Simulation summary

Formula	Symmetry	Case	Functional	Paramagnet's gap by DMFT [eV]	Paramagnet's largest lasting local moment along one axis by DMFT [μB]	Largest instantaneous local moment along one axis by DMFT [μB]
Rb2CrSe2	Ibam	double counting: following, kelvin: 600	PBEsol+DMFT at 600 K, paramagnetic	0.0	3.9	4.06
Ni3MnO4	Cmmm	double counting: following, kelvin: 600	PBEsol+DMFT at 600 K, paramagnetic	3.7	4.8	4.82